Calculated properties

Crystal, Case, Method, Remark, Result
shorted capacitor with a tetragonal BaTiO3 (001) ferroelectric layer (P4mm) on SrRuO3(001) with SrO termination and under Pt(001), "17 cation planes thick, ending in TiO2, cubic perovskite SrRuO3 and fcc Pt strained to fit the film, abrupt single-domain model, polarized away from the top interface, planes counted from the interface that the polarization points away from", r²SCAN+rVV10, not checked against measurements, "polar cation–anion offset (out of plane, cation plane no. 13) 0.13 Å; polar cation–anion offset (out of plane, cation plane no. 14) 0.12 Å; polar cation–anion offset (out of plane, cation plane no. 15) 0.13 Å; polar cation–anion offset (out of plane, cation plane no. 16) 0.12 Å; polar cation–anion offset (out of plane, cation plane no. 17) 0.10 Å"
VN(001)/P4mm-PbTiO3(001)/VN(001) capacitor under short-circuit boundary conditions, "16 cation planes thick, ending in TiO2 below and PbO above, rock-salt VN strained to fit the film, abrupt single-domain model, polarized away from the top interface, planes counted from the interface that the polarization points away from", r²SCAN+rVV10, not checked against measurements; the electrode is strained by up to 5.3%, "polar cation–anion offset (out of plane, cation plane no. 13) 0.36 Å; polar cation–anion offset (out of plane, cation plane no. 14) 0.25 Å; polar cation–anion offset (out of plane, cation plane no. 15) 0.29 Å; polar cation–anion offset (out of plane, cation plane no. 16) 0.14 Å"
a shorted capacitor of tetragonal (P4mm) BaTiO3 (001) between Al(001) electrodes, "16 cation planes thick, ending in TiO2 below and BaO above, fcc Al strained to fit the film, started as one domain, polarized toward the top interface, polarity named as it started, planes counted from the interface that the polarization points away from", r²SCAN+rVV10, "not checked against measurements; the film split into two opposed domains, so its polarization and field are only means; an electrode reconstructed", "polar cation–anion offset (out of plane, cation plane no. 13) -0.16 Å; polar cation–anion offset (out of plane, cation plane no. 14) -0.17 Å; polar cation–anion offset (out of plane, cation plane no. 15) -0.20 Å; polar cation–anion offset (out of plane, cation plane no. 16) -0.53 Å"